crystal  space group  theory  elastic stiffness C11 [GPa]  elastic stiffness C12 [GPa]  elastic stiffness C13 [GPa]  elastic stiffness C22 [GPa]  elastic stiffness C23 [GPa]  elastic stiffness C33 [GPa]
intermetallic Mg2Pd3  C2/m, no. 12  r2SCAN  195  85.4  76.3  178  96.3  183